Computed values

H-terminated Si(100)-(2×1) (one H per dimer atom) after addition of 0.8 HF per nm², recoil ejection of SiHF from the surface, outward momentum normal to the surface imparted to the entire SiHF moiety, attached via 2 Si–Si bonds with its Si lying 1.34 Å beneath the topmost atom, 1.18 nm² simulation cell, 0 K
functional: PBEsol on r²SCAN geometries
remark: the same calculation in r2SCAN missed its lab check on differences between elements' cohesive energies
unrelaxed binding energy of SiHF (cost of removal as a neutral unit, all atoms fixed): 4.39 eV